First-principles data

clean W(110) surface, one impact of a neutral 50 eV Ar atom, normal impact, aim point at in-plane distances of 1.57 and 1.69 Å from two outermost-layer W atoms, sample at 0 K, depths referenced to the topmost host atom, negative outward by r2SCAN molecular dynamics (remark: one trajectory, not a mean) => projectile KE after 28.2 fs 20.63 eV, projectile KE after 34.9 fs 15.54 eV, projectile KE after 39.4 fs 1.51 eV, projectile KE after 49.1 fs 8.86 eV, projectile KE after 67.7 fs 11.98 eV, projectile KE after 92.3 fs 13.45 eV